crystal & system & theory & remark & segregation-induced change in GB specific resistance [fΩ m²] & RA product [fΩ m²] & R̄ [%] & Landauer conductance per unit cross-sectional area [×10¹⁵ S/m²] \\
\hline
Ag solute at the fcc Cu Σ3 (111)[1-10] STGB (coherent twin) & replacing Cu, 6.02 solute atoms per nm² & r2SCAN + Landauer transport & this method missed its lab check on pure metals' clean boundaries; the solute hardly binds there; the solute's site lies off the boundary plane; may not be converged & 0.0589 & 0.0840 & 8.57 & 1.020 \\